First-principles data

| crystal | space group | system | method | remark | result |
|---|---|---|---|---|---|
| Cu | Fm-3m | ordered alloy with Sc on 1 of 16 Cu sites, neutral Cu15Sc cell of symmetry Im-3m, in tension along [110], other stresses relaxed | DFT (r2SCAN) | - | true tensile stress (at 1% tensile strain) 1.21 GPa; true tensile stress (at 2.5% tensile strain) 2.60 GPa; true tensile stress (at 3.8% tensile strain) 3.37 GPa; true tensile stress (at 4.4% tensile strain) 3.65 GPa; true tensile stress (at 5% tensile strain) 3.88 GPa; true tensile stress (at 6.2% tensile strain) 4.01 GPa |
| amorphous Ga-Zn oxide (Ga:Zn = 5:1) | - | Ga atom (bonded to 4 O; 3.81 Å from the defect) at an O vacancy with one H 2.0 Å away (charge -1; as H on metal; the missing O was bonded to 3 Ga; the metals nearest to the vacant site are Ga at 1.2 Å, Ga at 1.5 Å, Ga at 2.9 Å, Ga at 3.3 Å and Ga at 3.5 Å) | DFT (r2SCAN) | not checked against measurements; a learned potential made the glass; metals trap two of the electrons; includes a lasting rearrangement of the glass; without the cell's charged background, about 0.2 eV higher per unit of positive charge; with the core hole its sign may differ | initial-state Ga 1s binding-energy shift (relative to its element's mean in the defect-free film) -0.08 eV; initial-state Ga 1s binding-energy shift (relative to the same atom without the defect) -0.43 eV |
| reaction Ir(hfac)(CO)2(g) + 5/3 O3(g) → Ir(s) + 5/2 CF2O(g) + 2 CO2(g) + 5/2 CO(g) + HF(g) | - | hfac: hexafluoroacetylacetonate | CCSD(T) with measured sublimation enthalpies | - | reaction enthalpy at 298 K -12.45 eV |
| indium gallium oxide (amorphous, 2 In per 1 Ga) | - | Ga atom (neighbours O at 1.83, 1.84 and 1.88 Å; H at 1.60 Å; nearest metal Ga at 3.10 Å; 1.6 Å from the defect) at an O vacancy holding one H (charge 0; as H on metal; the missing O was bonded to 2 In and 2 Ga; nearest metals Ga at 1.9 Å, Ga at 2.1 Å, In at 2.2 Å, In at 2.6 Å and Ga at 3.4 Å) | DFT (r2SCAN) | not checked against measurements; a learned potential made the glass; the structure isn't a minimum in HSE06; it may ionize in a larger cell; this method's Ga and In couplings were 30 to 70% too small in two measured radicals; the isotropic part lacks core polarization; this form is never the stable one in HSE06 | isotropic ⁶⁹Ga hyperfine coupling 340 MHz; principal ⁶⁹Ga hyperfine value (smallest in size) 325 MHz; principal ⁶⁹Ga hyperfine value (middle in size) 326 MHz; principal ⁶⁹Ga hyperfine value (largest in size) 370 MHz |